DFT results

## Ba2NpSnS6 [P2_1/c, monoclinic]
r2SCAN+rVV10 results
calculated minimum direct band gap: 0.85 eV
calculated band gap in the presence of spin-orbit coupling: 0.79 eV

## EuNi5In [R-3m, rhombohedral]
r2SCAN results
interband imaginary permittivity ε″ at 3 eV: 10
interband imaginary permittivity ε″ at 5 eV: 6.3

## Sr5O(AsO4)3 [P6_3/m, hexagonal]
r2SCAN results
electron effective mass along c: 10 m_0

## Ba5Pt2Au5 [C2/m, monoclinic]
r2SCAN results
5d-projected local density of states at the Fermi level per eV per barium atom: 0.61
5d-projected local density of states at the Fermi level per eV per platinum atom: 0.21
5d-projected local density of states at the Fermi level per eV per gold atom: 0.061

## NdFe12B6 [R-3m]
r2SCAN results
volume: 11 Å3/atom

## ScZrPdAu [F-43m]
r2SCAN results
real permittivity ε′ at 633 nm: -5.0
Im(ε) at 633 nm: 7.3

## MgPt8 [I4/mmm, tetragonal]
r2SCAN results
remark: metallic, and in good metals electrons carry most of the heat
K/G: 2.76
longitudinal wave velocity: 4.33 km s⁻¹
speed of sound (transverse waves): 2.14 km s⁻¹
mean acoustic wave velocity: 2.40 km s⁻¹
TD: 289 K
minimum phonon thermal conductivity: 0.78 W m⁻¹ K⁻¹

## vanadium(II) iodide [R-3m, rhombohedral]
r2SCAN+U+rVV10 results
convex hull distance ΔE_hull: 0.0 meV/atom
calculated density: 5.17 g/cc
heat of formation with spin-orbit effects included: -0.755 eV/atom
experimental value: VI2 (CdI2 type, P-3m1): formation enthalpy = -252 kJ/mol, or -0.871 eV/atom; VI2 (P-3m1): density = 5.25 g/cm³ (X-ray density)

## Ir12In2Si7 [P-6]
r2SCAN results
mean imaginary dielectric constant ε₂ due to interband transitions at wavelengths of 800 to 2500 nm: 41

## MgBeS2 [P-4m2, tetragonal]
r2SCAN results
dE_g/dP: -17.5 meV/GPa
calculated volume deformation potential of the band gap aV: 1.32 eV
calculated volume deformation potential of the minimum direct band gap: 1.32 eV
K: 75.2 GPa

## BaTa2S6 [C2/m]
r2SCAN with spin–orbit coupling results
spin splitting of the valence band: 0.00 meV
coefficient α of the SOC-induced valence-band spin splitting: 0.00 eV Å
spin splitting ΔCB: 0.00 meV
conduction-band spin-splitting coefficient α: 0.00 eV Å

## Y6SnSe3S2 [C2/m, monoclinic]
r2SCAN results
real permittivity ε′ at 633 nm: -0.49
Im(ε) at 633 nm: 6.5

## V4Al41 [F-43m, cubic]
r2SCAN results
CIE 1976 lightness: 87
color coordinate a*: 1
color parameter b*: -2
metric chroma C*ab: 3

## InV2O6 [P-1, triclinic]
r2SCAN+U results
elastic modulus c11: 224 GPa
elastic modulus c12: 92.2 GPa
elastic modulus c13: 116 GPa
elastic modulus c22: 194 GPa
elastic modulus c23: 99.5 GPa
elastic modulus c33: 291 GPa

## Ag2SeBr8 [P-1]
r2SCAN+rVV10 shifted to the HSE06 gap results
calculated optical absorption onset relative to Eg: 0.25 eV
absorption threshold for vertical transitions at α = 10 μm⁻¹: 2.05 eV
ideal solar conversion efficiency of a 0.5 micron thick PV cell without phonon-assisted absorption: 21.3 %

## plutonium(III) iodide [Cmcm, orthorhombic]
r2SCAN+rVV10 shifted to the HSE06 gap results
calculated optical absorption onset relative to Eg: 0.03 eV
absorption threshold for vertical transitions at α = 10 μm⁻¹: 2.37 eV
direct absorption coefficient at 589 nm: 2.1 per μm
ideal solar conversion efficiency of a 0.5 micron thick PV cell without phonon-assisted absorption: 21.7 %